DFT results

1. (101) face of alpha-cristobalite SiO2 carrying 4.9 hydroxyls per square nanometre as single silanols, Si atom (in Cl4HOSi2; bonded to O, Cl and Si, and to O of the surface) of the adsorbed product of the step O-Si(SiCl3)Cl2* + H2O → O-Si(SiCl3)Cl(OH)* + HCl (earlier: Si2Cl6 binds at O-H and loses Cl as HCl; SiCl3 = trichlorosilyl), coverage 0.61 × 10¹⁴ cm⁻²: PBEsol ΔSCF on r2SCAN+rVV10 geometries (remark: its lab check passed, but had no case like this; the product may have lower forms) Si 2p3/2 binding energy (referenced to the vacuum level of the adsorbate-free surface, calibrated to one measured line) 108.17 eV, Si 2p3/2 relative binding energy (substrate line set to zero) -0.24 eV
2. baddeleyite-type hafnium oxide, titanium hopping between interstitial positions, path: the lowest for long-range travel along one line, charge +4: HSE (remark: a rival form or path lies close; not checked against measurements) lowest eigenvalue of the saddle-point elastic dipole tensor relative to the orientation-averaged ground state (positive for lattice expansion) 0.0 eV, intermediate principal value of the saddle-point elastic dipole tensor relative to the orientation-averaged ground state (positive = expansive) 6.2 eV, largest eigenvalue of ΔPij = Pij(saddle) − ⟨Pij(ground state)⟩ averaged over orientations (positive for lattice expansion) 21.1 eV